Relaxed structures from a DFT study of interstitial O near the interface of amorphous Al2O3 on bixbyite In2O3(001)

They can include metastable forms and reference structures, such as a clean host or a free molecule. Learned potentials proposed many of the starting structures, and made any amorphous part.

A periodic cell (Al44In48O139, charge +1, net moment 1 μB), relaxed in r2SCAN:
231
Lattice="10.1571 0 0 0 10.1571 0 0 0 26.5713" pbc="T T T"
O 9.648 3.189 0.022
O 9.495 6.523 0.047
O 2.139 4.473 0.143
O 6.477 3.962 0.179
O 8.18 5.849 0.238
O 3.891 9.343 0.322
In 2.638 7.736 0.999
In 0.27 4.822 1.137
In 0.216 9.811 1.102
In 2.764 2.728 1.214
In 7.902 2.707 1.177
In 5.299 5.407 1.207
In 7.568 7.73 1.192
In 5.263 0.492 1.296
O 9.308 1.217 2.102
O 4.22 3.982 2.237
O 1.269 6.387 2.158
O 6.304 9.07 2.166
O 4.005 6.76 2.331
O 1.71 9.133 2.439
O 8.813 4.109 2.525
O 6.729 6.302 2.549
O 9.073 8.618 2.466
O 3.666 1.281 2.563
O 6.512 1.699 2.625
O 1.412 3.589 2.632
In 7.834 0.099 3.359
In 2.711 5.214 3.356
In 9.998 2.656 3.716
In 0.49 7.719 3.672
In 5.511 7.713 3.708
In 4.939 2.644 3.784
In 2.665 0.127 4.028
In 7.798 5.205 4.067
O 1.366 1.696 4.841
O 6.461 3.656 4.834
O 9.11 6.789 4.806
O 4.002 8.696 4.77
O 8.76 1.251 4.882
O 3.679 4.11 4.922
O 1.739 6.329 4.893
O 6.793 9.163 4.865
O 1.25 9.09 5.223
O 4.105 1.312 5.289
O 9.223 4.014 5.28
O 6.336 6.414 5.266
In 0.164 0.48 6.249
In 0.163 5.568 6.249
In 2.675 7.76 6.242
In 7.765 7.763 6.233
In 5.238 9.95 6.23
In 2.702 2.688 6.255
In 7.791 2.684 6.253
In 5.238 4.882 6.268
O 6.346 1.353 7.188
O 1.285 4.035 7.22
O 4.108 6.428 7.208
O 9.189 9.106 7.188
O 1.726 1.27 7.591
O 6.815 4.115 7.574
O 8.742 6.35 7.564
O 6.418 8.741 7.636
O 3.646 9.199 7.552
O 9.129 1.717 7.656
O 4.038 3.654 7.687
O 1.343 6.805 7.663
In 7.759 0.159 8.419
In 2.696 5.237 8.455
In 0.506 2.701 8.781
In 5.585 2.7 8.796
In 4.87 7.791 8.768
In 9.959 7.782 8.779
In 2.689 0.167 9.12
In 7.776 5.25 9.111
O 6.427 6.831 9.845
O 4.02 1.742 9.941
O 9.126 3.672 9.878
O 1.337 8.765 9.892
O 8.732 9.216 9.947
O 6.804 1.286 9.95
O 1.72 4.131 9.999
O 3.643 6.386 9.977
O 6.373 4.072 10.32
O 9.2 6.441 10.343
O 4.098 9.159 10.324
O 1.26 1.37 10.364
In 5.199 0.544 11.333
In 7.799 2.726 11.288
In 0.15 4.892 11.315
In 5.262 5.623 11.296
In 2.686 7.833 11.307
In 7.734 7.802 11.292
In 0.125 10.006 11.313
In 2.681 2.692 11.359
O 4.138 4.056 12.181
O 6.288 9.148 12.233
O 1.242 6.447 12.34
O 9.194 1.391 12.381
O 6.428 1.832 12.629
O 6.811 6.383 12.619
O 8.768 4.139 12.658
O 4.033 6.901 12.694
O 9.101 8.781 12.655
O 1.687 9.208 12.665
O 1.376 3.671 12.779
O 3.624 1.334 12.857
In 7.683 0.158 13.421
In 2.74 5.299 13.392
In 4.934 2.785 13.836
In 0.411 7.753 13.807
In 9.992 2.76 13.935
In 5.508 7.787 13.932
In 7.89 5.343 14.167
In 2.547 0.103 14.279
O 3.918 4.369 14.837
O 8.934 7.01 14.903
O 6.97 9.008 14.875
O 4.147 9.099 15.016
O 1.07 1.457 15.105
O 6.726 3.616 15.054
O 8.682 1.161 15.196
O 5.795 1.31 15.188
O 2.095 6.325 15.236
O 6.131 6.214 15.269
O 9.36 4.192 15.377
O 1.103 8.947 15.441
Al 7.259 2.05 15.773
Al 7.982 8.11 15.929
Al 4.762 0.225 16.069
Al 10.127 0.214 16.097
Al 5.974 4.762 16.203
O 3.341 1.237 16.323
Al 3.086 5.008 16.29
O 1.643 3.939 16.45
Al 1.704 7.389 16.644
Al 1.897 2.144 16.758
Al 0.084 4.824 16.751
O 9.114 9.093 16.913
O 4.626 4.123 17.157
O 7.436 4.905 17.349
O 0.175 6.55 17.251
O 7.026 7.67 17.342
O 0.589 1.134 17.542
O 7.328 2.121 17.543
O 5.633 10.012 17.525
O 3.033 6.286 17.576
O 1.421 8.598 17.981
Al 9.828 8.134 18.321
Al 8 3.543 18.395
O 9.774 4.004 18.368
Al 7.43 6.332 18.355
O 2.402 2.825 18.527
Al 5.854 8.458 18.467
Al 4.125 3.24 18.579
Al 6.537 0.889 18.691
O 4.174 8.248 18.95
O 5.919 6.514 19.214
Al 0.71 0.721 19.269
Al 3.787 6.437 19.273
Al 2.557 8.77 19.285
O 5.007 1.859 19.38
O 8.735 6.967 19.41
Al 1.065 3.595 19.458
O 6.817 9.445 19.573
O 9.718 9.52 19.622
O 6.9 3.96 19.699
O 4.174 4.597 19.699
O 2.408 0.296 19.762
O 7.702 1.48 20.025
O 2.171 7.256 20.093
O 0.248 2.186 20.199
O 1.785 4.717 20.626
Al 5.864 5.303 20.586
Al 8.212 9.874 20.646
Al 3.912 1.016 20.737
Al 6.457 2.581 20.877
O 4.373 6.373 21.175
Al 8.458 6.816 21.206
Al 1.511 6.314 21.421
O 3.059 2.419 21.509
Al 3.579 4.21 21.459
Al 9.244 2.306 21.593
O 5.535 1.212 21.709
O 7.181 5.758 21.725
O 3.716 9.508 21.736
O 5.395 3.933 21.763
O 7.872 8.408 21.802
O 9.948 6.165 21.925
O 9.111 0.572 22.03
O 7.727 3.01 22.068
Al 3.973 7.759 22.151
O 0.148 3.397 22.568
O 2.338 7.308 22.699
O 1.458 0.937 22.949
Al 1.843 2.806 22.883
O 2.783 4.448 23.039
Al 6.8 4.213 23.058
Al 2.927 0.013 23.162
Al 9.858 4.982 23.35
Al 10.12 0.089 23.38
Al 5.715 1.168 23.444
Al 6.978 8.33 23.355
O 5.228 7.833 23.464
O 0.089 8.572 23.893
O 6.903 10.03 23.998
O 4.103 0.901 24.119
O 6.162 2.705 24.148
O 8.287 4.735 24.095
O 5.869 5.349 24.189
O 0.865 5.812 24.419
Al 1.754 7.606 24.43
O 7.909 7.361 24.525
O 2.58 9.226 24.552
O 1.658 3.002 24.654
O 9.47 1.023 24.802
Al 4.837 6.654 24.824
Al 2.406 4.762 24.901
Al 7.311 5.756 25.219
O 3.132 6.639 25.221
Al 7.894 0.378 25.405
Al 9.484 7.885 25.363
O 4.167 4.333 25.522
Al 0.48 2.163 25.611
Al 3.227 0.342 25.732
Al 5.402 2.996 25.706
O 0.98 8.147 26.241
O 5.895 6.801 26.264
O 8.576 9.152 26.336
O 1.601 1.057 26.539
O 6.874 1.267 26.472
O 4.229 1.833 26.472

A periodic cell (Al44In48O139, charge +1, net moment 1 μB), relaxed in r2SCAN:
231
Lattice="10.1571 0 0 0 10.1571 0 0 0 26.5713" pbc="T T T"
O 6.915 1.004 -0.002
O 9.637 3.149 0.02
O 6.521 3.398 0.143
O 2.074 4.535 0.154
O 6.95 4.772 0.208
O 3.851 9.326 0.351
In 0.104 4.911 1.033
In 2.596 7.719 1.009
In 0.217 9.76 1.08
In 2.736 2.764 1.2
In 5.213 5.541 1.177
In 7.602 7.723 1.162
In 5.263 0.447 1.304
In 8.012 2.465 1.253
O 1.16 6.381 2.127
O 9.398 1.149 2.18
O 4.246 4.01 2.174
O 6.315 9.038 2.195
O 3.938 6.777 2.366
O 1.705 9.116 2.441
O 3.66 1.305 2.54
O 8.776 4.069 2.491
O 6.733 6.319 2.528
O 9.075 8.607 2.477
O 1.383 3.607 2.6
O 6.524 1.633 2.673
In 2.655 5.197 3.327
In 7.843 0.045 3.406
In 4.941 2.655 3.748
In 10.02 2.672 3.731
In 0.472 7.719 3.685
In 5.522 7.714 3.718
In 2.669 0.131 4.011
In 7.783 5.194 4.034
O 1.375 1.694 4.84
O 6.453 3.652 4.825
O 9.093 6.777 4.809
O 4.003 8.7 4.765
O 8.765 1.25 4.893
O 3.669 4.106 4.884
O 1.728 6.328 4.875
O 6.792 9.148 4.904
O 1.251 9.093 5.219
O 4.112 1.314 5.27
O 9.215 4.016 5.265
O 6.33 6.401 5.256
In 2.709 2.684 6.242
In 7.785 2.681 6.246
In 0.155 5.565 6.243
In 7.755 7.743 6.249
In 2.674 7.758 6.23
In 5.23 9.954 6.233
In 0.165 0.478 6.252
In 5.229 4.874 6.25
O 6.342 1.352 7.189
O 1.284 4.033 7.207
O 4.104 6.424 7.198
O 9.188 9.1 7.188
O 3.641 9.195 7.549
O 1.728 1.271 7.587
O 6.811 4.114 7.567
O 8.743 6.341 7.57
O 6.413 8.739 7.646
O 9.126 1.717 7.657
O 4.037 3.652 7.672
O 1.34 6.804 7.651
In 7.758 0.157 8.417
In 2.692 5.237 8.444
In 0.506 2.701 8.774
In 5.585 2.701 8.79
In 4.864 7.787 8.765
In 9.96 7.779 8.778
In 2.687 0.167 9.117
In 7.772 5.245 9.111
O 6.424 6.828 9.845
O 6.803 1.286 9.949
O 4.019 1.743 9.936
O 9.126 3.671 9.878
O 1.335 8.763 9.889
O 8.731 9.215 9.947
O 1.719 4.131 9.991
O 3.639 6.385 9.972
O 6.371 4.069 10.318
O 9.198 6.441 10.343
O 4.095 9.159 10.322
O 1.259 1.37 10.361
In 5.199 0.545 11.329
In 7.799 2.724 11.286
In 0.149 4.892 11.312
In 5.261 5.623 11.294
In 2.685 7.832 11.304
In 7.732 7.802 11.29
In 0.122 10.007 11.31
In 2.68 2.693 11.354
O 4.137 4.057 12.178
O 6.286 9.149 12.233
O 1.24 6.447 12.341
O 9.193 1.391 12.382
O 6.427 1.833 12.628
O 6.809 6.383 12.62
O 8.767 4.139 12.658
O 4.033 6.901 12.691
O 9.098 8.782 12.654
O 1.685 9.209 12.661
O 1.375 3.671 12.775
O 3.624 1.335 12.854
In 7.681 0.16 13.421
In 2.74 5.298 13.391
In 4.935 2.787 13.833
In 0.408 7.756 13.804
In 9.992 2.763 13.934
In 5.507 7.787 13.932
In 7.891 5.344 14.167
In 2.545 0.105 14.274
O 3.915 4.364 14.834
O 8.935 7.01 14.904
O 6.969 9.008 14.875
O 4.146 9.104 15.014
O 1.072 1.461 15.104
O 6.73 3.619 15.056
O 8.682 1.163 15.198
O 5.798 1.314 15.186
O 2.107 6.328 15.236
O 6.131 6.215 15.272
O 9.364 4.194 15.381
O 1.104 8.95 15.436
Al 7.261 2.054 15.775
Al 7.982 8.11 15.929
Al 4.76 0.232 16.066
Al 10.129 0.217 16.096
Al 5.982 4.764 16.209
O 3.342 1.245 16.325
Al 3.092 5.011 16.289
O 1.647 3.944 16.452
Al 1.714 7.393 16.64
Al 1.898 2.151 16.757
Al 0.088 4.826 16.756
O 9.117 9.093 16.91
O 4.63 4.128 17.158
O 0.186 6.554 17.25
O 7.026 7.671 17.343
O 7.44 4.906 17.358
O 0.591 1.141 17.542
O 7.329 2.13 17.545
O 5.631 10.021 17.522
O 3.042 6.288 17.579
O 1.433 8.604 17.972
Al 9.839 8.136 18.315
Al 8.008 3.545 18.407
O 9.782 4.011 18.379
Al 7.432 6.335 18.361
O 2.402 2.834 18.535
Al 5.86 8.472 18.462
Al 4.126 3.245 18.581
Al 6.532 0.903 18.692
O 4.184 8.25 18.956
O 5.926 6.518 19.229
Al 0.718 0.733 19.27
Al 3.799 6.437 19.273
Al 2.566 8.779 19.278
O 5.003 1.863 19.374
O 8.747 6.962 19.407
Al 1.073 3.604 19.474
O 6.827 9.459 19.558
O 9.732 9.526 19.609
O 6.913 3.969 19.715
O 4.183 4.595 19.706
O 2.415 0.303 19.761
O 7.708 1.492 20.025
O 2.174 7.266 20.087
O 0.256 2.193 20.211
Al 5.87 5.305 20.597
Al 8.227 9.885 20.628
Al 3.912 1.025 20.739
O 1.798 4.722 20.654
Al 6.477 2.591 20.894
O 4.36 6.361 21.184
Al 8.464 6.815 21.203
Al 1.505 6.333 21.408
O 3.07 2.427 21.53
Al 3.589 4.227 21.481
Al 9.268 2.301 21.621
O 5.542 1.206 21.689
O 7.18 5.77 21.746
O 3.706 9.505 21.742
O 5.409 3.946 21.782
O 7.883 8.417 21.753
O 9.952 6.157 21.923
O 9.134 0.561 22.024
O 7.748 3.015 22.088
Al 3.956 7.751 22.153
O 0.181 3.389 22.595
O 2.32 7.303 22.703
Al 1.873 2.799 22.921
O 1.463 0.931 22.976
Al 6.821 4.235 23.085
O 2.823 4.437 23.092
Al 2.926 10.156 23.176
Al 9.877 4.976 23.347
Al 6.979 8.331 23.29
Al 10.124 0.054 23.389
Al 5.723 1.133 23.418
O 5.233 7.842 23.433
O 0.097 8.543 23.924
O 6.919 10.021 23.955
O 4.115 0.881 24.121
O 6.107 2.695 24.104
O 8.322 4.719 24.104
O 5.93 5.37 24.279
O 7.907 7.367 24.412
Al 1.742 7.604 24.447
O 0.838 5.819 24.464
O 2.568 9.22 24.574
O 1.7 2.996 24.698
O 9.458 1.016 24.782
Al 4.912 6.726 24.849
Al 2.431 4.805 24.933
O 3.177 6.646 25.186
Al 7.481 5.796 25.294
Al 7.915 0.285 25.388
Al 9.462 7.749 25.379
Al 0.475 2.14 25.595
Al 5.213 2.962 25.571
O 4.222 4.433 25.669
Al 3.199 0.319 25.754
O 5.943 7.009 26.292
O 0.948 7.99 26.252
O 8.665 9.113 26.313
O 4.172 1.806 26.449
O 1.569 1.018 26.533
O 8.848 6.385 26.506

A periodic cell (Al44In48O139, charge +1, net moment 1 μB), relaxed in r2SCAN:
231
Lattice="10.1571 0 0 0 10.1571 0 0 0 26.5713" pbc="T T T"
O 9.677 3.214 0.001
O 2.111 4.48 0.147
O 3.912 9.454 0.291
O 4.635 2.515 0.518
In 2.652 7.748 0.935
In 0.174 4.962 1.028
In 0.211 9.801 1.08
In 7.937 2.709 1.155
In 5.32 5.42 1.225
In 7.616 7.727 1.179
In 5.296 0.524 1.306
In 2.658 2.791 1.319
O 9.337 1.238 2.092
O 1.229 6.431 2.109
O 6.33 9.083 2.151
O 4.222 4.096 2.335
O 4.011 6.822 2.303
O 1.729 9.143 2.404
O 8.777 4.153 2.476
O 6.774 6.309 2.514
O 9.084 8.651 2.475
O 3.636 1.312 2.565
O 6.528 1.734 2.64
O 1.354 3.702 2.666
In 7.846 0.122 3.356
In 2.693 5.282 3.361
In 9.984 2.697 3.708
In 5.517 7.747 3.684
In 0.489 7.75 3.659
In 4.929 2.672 3.798
In 2.656 0.141 4.019
In 7.793 5.224 4.063
O 1.357 1.722 4.827
O 6.453 3.682 4.839
O 9.107 6.812 4.799
O 4.003 8.718 4.763
O 8.755 1.284 4.875
O 3.652 4.14 4.944
O 1.728 6.375 4.882
O 6.792 9.188 4.857
O 6.323 6.438 5.237
O 1.245 9.118 5.21
O 4.098 1.332 5.286
O 9.212 4.041 5.266
In 0.157 0.507 6.24
In 0.155 5.594 6.244
In 2.673 7.79 6.241
In 7.758 7.783 6.223
In 5.234 9.97 6.224
In 2.69 2.71 6.254
In 7.781 2.707 6.253
In 5.225 4.907 6.265
O 6.34 1.372 7.185
O 1.268 4.059 7.217
O 4.101 6.452 7.206
O 9.185 9.128 7.179
O 3.643 9.222 7.55
O 1.718 1.289 7.586
O 9.121 1.738 7.65
O 6.805 4.138 7.57
O 8.732 6.37 7.558
O 6.413 8.757 7.629
O 4.029 3.674 7.693
O 1.337 6.828 7.653
In 7.754 0.176 8.415
In 2.687 5.255 8.453
In 0.499 2.717 8.78
In 5.577 2.717 8.796
In 4.866 7.808 8.768
In 9.951 7.8 8.775
In 2.681 0.182 9.12
In 7.771 5.264 9.109
O 6.421 6.845 9.845
O 6.797 1.298 9.947
O 4.014 1.751 9.94
O 9.118 3.684 9.877
O 1.331 8.776 9.892
O 8.725 9.229 9.944
O 1.714 4.144 9.996
O 3.637 6.401 9.974
O 6.37 4.084 10.318
O 9.197 6.453 10.338
O 4.091 9.17 10.323
O 1.252 1.381 10.362
In 5.195 0.552 11.334
In 7.794 2.733 11.289
In 0.143 4.901 11.315
In 5.256 5.632 11.295
In 2.682 7.842 11.308
In 7.73 7.811 11.292
In 0.12 10.015 11.315
In 2.676 2.701 11.357
O 4.134 4.062 12.177
O 6.283 9.155 12.235
O 1.237 6.454 12.343
O 9.187 1.395 12.383
O 6.424 1.838 12.629
O 6.807 6.388 12.62
O 8.764 4.143 12.658
O 4.029 6.905 12.693
O 9.098 8.785 12.655
O 1.681 9.214 12.668
O 1.368 3.675 12.775
O 3.619 1.337 12.855
In 7.677 0.158 13.426
In 2.734 5.302 13.392
In 4.929 2.786 13.837
In 0.407 7.758 13.812
In 9.992 2.761 13.936
In 5.508 7.783 13.935
In 7.887 5.343 14.168
In 2.546 0.104 14.281
O 3.893 4.349 14.83
O 8.935 7.006 14.906
O 6.973 8.998 14.881
O 4.146 9.095 15.01
O 1.067 1.454 15.108
O 6.725 3.612 15.057
O 8.681 1.153 15.198
O 5.796 1.301 15.182
O 2.099 6.323 15.244
O 6.124 6.203 15.272
O 9.357 4.188 15.38
O 1.103 8.944 15.451
Al 7.258 2.044 15.769
Al 7.986 8.103 15.939
Al 4.764 0.216 16.066
Al 10.127 0.207 16.103
Al 5.993 4.758 16.22
O 3.343 1.231 16.32
Al 3.083 4.995 16.289
O 1.638 3.93 16.45
Al 1.703 7.378 16.659
Al 1.897 2.137 16.759
Al 0.081 4.814 16.758
O 9.116 9.087 16.926
O 4.632 4.115 17.15
O 0.17 6.542 17.26
O 7.454 4.896 17.358
O 7.037 7.647 17.352
O 0.593 1.123 17.547
O 7.325 2.111 17.535
O 5.633 9.988 17.519
O 3.019 6.259 17.589
O 1.43 8.581 18.007
Al 9.832 8.127 18.338
Al 8.012 3.52 18.398
O 9.783 3.988 18.376
Al 7.45 6.318 18.378
O 2.409 2.818 18.524
Al 5.857 8.437 18.469
Al 4.134 3.224 18.571
Al 6.538 0.871 18.682
O 4.176 8.211 18.944
O 5.939 6.504 19.239
Al 0.72 0.704 19.273
Al 3.777 6.409 19.277
Al 2.575 8.759 19.313
O 5.009 1.839 19.364
O 8.751 6.955 19.437
Al 1.079 3.583 19.465
O 6.815 9.429 19.568
O 9.722 9.51 19.637
O 6.904 3.946 19.689
O 4.185 4.578 19.692
O 2.421 0.292 19.764
O 7.709 1.461 20.001
O 2.18 7.243 20.118
O 0.27 2.168 20.209
O 1.796 4.705 20.641
Al 5.876 5.274 20.581
Al 3.939 1.006 20.735
Al 8.2 9.864 20.651
Al 6.49 2.565 20.872
O 4.359 6.31 21.201
Al 8.465 6.813 21.237
Al 1.518 6.3 21.436
O 3.085 2.414 21.509
Al 3.606 4.215 21.47
Al 9.297 2.279 21.618
O 5.565 1.19 21.689
O 7.195 5.729 21.734
O 3.706 9.419 21.684
O 5.424 3.913 21.761
O 7.839 8.397 21.805
O 9.091 0.551 22.05
O 7.788 3.022 22.024
O 9.962 6.151 21.953
Al 3.978 7.692 22.188
O 0.194 3.377 22.591
O 2.329 7.279 22.75
O 1.424 0.894 22.895
Al 1.883 2.766 22.881
Al 6.886 4.226 23.021
O 2.809 4.438 23.064
Al 2.85 10.057 23.08
Al 10.098 0.033 23.4
Al 5.706 1.165 23.435
Al 9.898 4.958 23.364
Al 6.936 8.312 23.365
O 5.197 7.771 23.514
O 4.072 0.77 23.948
O 0.029 8.511 23.93
O 6.884 10.025 24.012
O 6.224 2.722 24.08
O 8.341 4.708 24.111
O 5.965 5.345 24.198
O 0.874 5.779 24.491
O 7.857 7.318 24.471
Al 1.69 7.587 24.483
O 2.442 9.243 24.555
O 1.715 2.962 24.654
O 9.495 1.011 24.817
Al 2.426 4.72 24.927
Al 4.853 6.569 24.919
Al 7.9 0.374 25.401
Al 7.457 5.686 25.384
O 3.135 6.781 25.356
Al 9.376 7.77 25.401
O 4.306 4.596 25.473
Al 3.183 0.315 25.634
Al 0.504 2.164 25.611
Al 5.535 3.25 25.599
O 4.287 1.839 25.787
O 6.009 6.789 26.314
O 0.857 8.034 26.288
O 8.565 9.151 26.327
O 6.926 1.293 26.491
O 8.814 6.332 26.548
O 1.65 1.089 26.557
O 6.762 4.215 26.557

A periodic cell (Al44In48O139, charge +2), relaxed in r2SCAN:
231
Lattice="10.1571 0 0 0 10.1571 0 0 0 26.5713" pbc="T T T"
O 9.803 3.153 0.067
O 2.185 4.499 0.127
O 3.922 9.333 0.319
O 6.119 3.787 0.449
In 0.13 4.937 1.042
In 2.625 7.738 0.965
In 0.212 9.774 1.082
In 8.004 2.588 1.193
In 2.705 2.699 1.24
In 7.633 7.696 1.184
In 5.297 0.491 1.284
In 5.194 5.506 1.294
O 9.359 1.183 2.135
O 1.197 6.387 2.103
O 6.332 9.043 2.149
O 4.145 3.998 2.245
O 3.941 6.806 2.387
O 1.719 9.12 2.422
O 3.679 1.277 2.549
O 8.776 4.115 2.478
O 6.75 6.285 2.515
O 9.087 8.616 2.481
O 6.531 1.678 2.638
O 1.353 3.623 2.58
In 7.843 0.08 3.374
In 2.642 5.194 3.355
In 10.002 2.671 3.714
In 0.485 7.73 3.675
In 5.527 7.741 3.712
In 4.935 2.65 3.768
In 2.672 0.125 4.016
In 7.79 5.199 4.058
O 1.374 1.706 4.821
O 6.451 3.658 4.826
O 9.1 6.787 4.802
O 4.007 8.707 4.774
O 8.764 1.26 4.88
O 3.663 4.115 4.916
O 1.72 6.341 4.872
O 6.794 9.167 4.875
O 6.33 6.416 5.242
O 1.252 9.1 5.215
O 4.108 1.319 5.278
O 9.218 4.019 5.259
In 0.165 0.488 6.243
In 7.785 2.686 6.247
In 0.152 5.571 6.247
In 2.676 7.767 6.236
In 7.761 7.76 6.236
In 5.233 9.959 6.234
In 2.705 2.689 6.251
In 5.229 4.886 6.257
O 6.345 1.357 7.189
O 1.279 4.04 7.21
O 4.106 6.434 7.2
O 9.19 9.11 7.185
O 1.725 1.274 7.582
O 6.811 4.123 7.564
O 8.74 6.352 7.565
O 1.341 6.81 7.649
O 6.418 8.743 7.636
O 3.644 9.203 7.552
O 9.127 1.723 7.651
O 4.036 3.659 7.683
In 7.761 0.163 8.415
In 2.693 5.24 8.446
In 0.505 2.705 8.774
In 5.584 2.707 8.791
In 4.869 7.794 8.766
In 9.96 7.785 8.775
In 2.689 0.172 9.116
In 7.773 5.25 9.108
O 6.805 1.288 9.947
O 4.022 1.745 9.938
O 9.127 3.677 9.876
O 6.426 6.834 9.853
O 1.337 8.767 9.889
O 8.732 9.219 9.948
O 1.721 4.134 9.993
O 3.642 6.389 9.971
O 6.373 4.074 10.318
O 9.198 6.445 10.343
O 4.099 9.162 10.324
O 1.262 1.373 10.358
In 5.202 0.546 11.327
In 7.803 2.726 11.281
In 0.155 4.896 11.31
In 5.257 5.623 11.29
In 2.687 7.835 11.301
In 7.737 7.804 11.29
In 0.13 10.009 11.309
In 2.683 2.696 11.353
O 4.139 4.058 12.184
O 6.293 9.151 12.236
O 1.245 6.449 12.339
O 9.2 1.392 12.378
O 6.433 1.833 12.625
O 6.804 6.385 12.631
O 8.773 4.138 12.655
O 4.035 6.903 12.689
O 9.104 8.778 12.656
O 1.69 9.212 12.663
O 1.382 3.675 12.78
O 3.629 1.338 12.856
In 7.692 0.165 13.416
In 2.743 5.301 13.394
In 4.939 2.787 13.829
In 0.425 7.759 13.804
In 10.001 2.759 13.93
In 5.501 7.8 13.92
In 7.899 5.336 14.162
In 2.549 0.11 14.275
O 3.949 4.393 14.84
O 8.931 7.019 14.897
O 6.978 9.003 14.871
O 4.151 9.104 15.013
O 1.073 1.459 15.107
O 6.729 3.615 15.055
O 8.686 1.158 15.197
O 5.809 1.303 15.179
O 2.099 6.327 15.236
O 6.139 6.218 15.272
O 9.366 4.199 15.372
O 1.105 8.948 15.444
Al 7.268 2.049 15.777
Al 7.987 8.114 15.939
Al 4.764 0.23 16.067
Al 10.132 0.214 16.101
Al 5.97 4.754 16.207
O 3.349 1.249 16.313
Al 3.092 5.011 16.294
O 1.649 3.939 16.443
Al 1.708 7.392 16.645
Al 1.901 2.145 16.76
Al 0.09 4.822 16.753
O 9.113 9.094 16.92
O 4.625 4.118 17.161
O 0.171 6.553 17.238
O 7.014 7.659 17.334
O 7.43 4.903 17.354
O 0.598 1.13 17.545
O 7.333 2.124 17.546
O 5.639 10.019 17.519
O 3.033 6.286 17.581
O 1.424 8.592 17.988
Al 9.83 8.136 18.329
Al 8.005 3.544 18.403
O 9.778 4.005 18.365
Al 7.425 6.329 18.364
O 2.402 2.826 18.526
Al 5.855 8.467 18.462
Al 4.126 3.236 18.584
Al 6.54 0.895 18.695
O 4.179 8.25 18.944
O 5.916 6.514 19.226
Al 0.716 0.72 19.275
Al 3.799 6.44 19.276
Al 2.565 8.774 19.288
O 5.011 1.858 19.386
O 8.735 6.966 19.41
Al 1.065 3.595 19.46
O 6.825 9.449 19.56
O 9.723 9.519 19.623
O 6.915 3.961 19.717
O 4.186 4.595 19.701
O 2.416 0.296 19.772
O 7.706 1.481 20.037
O 2.189 7.264 20.104
O 0.249 2.184 20.202
O 1.792 4.722 20.619
Al 5.865 5.298 20.595
Al 8.214 9.871 20.644
Al 3.916 1.01 20.749
Al 6.459 2.579 20.892
O 4.364 6.359 21.194
Al 8.46 6.821 21.213
Al 1.528 6.32 21.419
O 3.069 2.425 21.515
Al 3.584 4.222 21.455
Al 9.242 2.285 21.6
O 5.532 1.208 21.715
O 7.184 5.753 21.732
O 5.4 3.936 21.78
O 7.852 8.409 21.784
O 3.718 9.49 21.759
O 9.967 6.173 21.915
O 9.118 0.551 22.034
O 7.725 2.984 22.099
Al 3.964 7.737 22.187
O 0.162 3.384 22.563
O 2.325 7.299 22.736
O 1.455 0.919 22.943
Al 1.847 2.784 22.865
O 2.758 4.473 23.024
Al 6.833 4.225 23.072
Al 2.92 10.151 23.179
Al 9.893 4.982 23.313
Al 6.949 8.337 23.332
Al 10.121 0.046 23.385
Al 5.716 1.165 23.449
O 5.213 7.805 23.5
O 0.067 8.534 23.933
O 8.337 4.769 24.039
O 6.899 10.037 23.993
O 4.106 0.88 24.128
O 6.116 2.714 24.169
O 5.926 5.334 24.24
O 0.848 5.797 24.47
O 7.863 7.373 24.465
Al 1.721 7.623 24.47
O 1.712 2.983 24.645
O 2.525 9.248 24.59
O 9.483 1.022 24.791
Al 2.389 4.771 24.861
Al 4.878 6.62 24.887
Al 7.481 5.754 25.311
O 3.153 6.719 25.283
Al 7.915 0.354 25.394
Al 9.416 7.783 25.396
O 4.118 4.45 25.503
Al 0.531 2.12 25.579
Al 5.205 3.032 25.62
Al 3.23 0.331 25.744
O 6.013 6.719 26.324
O 0.901 8.022 26.272
O 8.604 9.152 26.331
O 7.38 4.186 26.356
O 1.611 1.018 26.543
O 6.935 1.227 26.51
O 4.18 1.836 26.464
O 8.853 6.375 26.52
